Simulation summary

With DFT-PBEsol, we obtain for a neutral Zn_Mg center (site 2 of 2) in ZnMg3O4 [C2/c] (32-atom cell, from the pure elements) a formation energy of 2.80 eV.

With DFT-r2SCAN, we obtain for a neutral O interstitial in VNbO4 [Pmma] (24-atom cell, from the pure elements) a formation energy of -1.53 eV.

Calculations on a neutral As_Sb center in Hg2K2AsSb [P3m1] (24-atom cell, from the pure elements) with DFT-HSE06 (remark: doubtful: it includes the strain energy of another functional's geometry) yield a formation energy of -0.17 eV.

With DFT-r2SCAN, we obtain for a neutral V_Y center (site 2 of 3) in RuY6I10 [P-1] (34-atom cell, from the pure elements) a formation energy of 1.90 eV.

With optB88-vdW, we obtain for a neutral V_Ir center in Al3Rh2Ir [P4/mmm] (24-atom cell, from the pure elements) (remark: doubtful: it includes the strain energy of another functional's geometry) a formation energy of 1.61 eV.

Calculations on a neutral V_Ti center in Mo8Ti2Ge3Si3 [P1] (32-atom cell, from the pure elements) with PET-OMat-S (machine-learned potential) yield a formation energy of 2.50 eV.

Calculations on a neutral Ag_Mg center in CuAgAuY3Mg3 [P3] (27-atom cell, from the pure elements) with DFT-HSE06 (remark: doubtful: it includes the strain energy of another functional's geometry) yield a formation energy of -0.03 eV.

With r2SCAN+D3(BJ)-ATM, we obtain for a neutral V_Ge center in AlCa2GeP [P2_1/m] (30-atom cell, from the pure elements) a formation energy of 2.66 eV.

With DFT-r2SCAN, we obtain for a neutral V_Cu center in AlCu2Pt [P4/mmm] (32-atom cell, from the pure elements) a formation energy of 0.97 eV.

Calculations on a neutral V_Te center (site 2 of 3) in Sn4MgTe5 [C2/m] (30-atom cell, from the pure elements) with DFT-r2SCAN yield a formation energy of 2.08 eV.

Calculations on a neutral V_N center (site 2 of 2) in InSc4N3 [P6_3/mmc] (48-atom cell, from the pure elements) with SevenNet-0 (machine-learned potential) yield a formation energy of 4.12 eV.

Calculations on a neutral Sb_In center in Ga3InSb4 [Pm] (32-atom cell, from the pure elements) with r2SCAN+D3(BJ)-ATM (remark: doubtful: it includes the strain energy of another functional's geometry) yield a formation energy of 1.62 eV.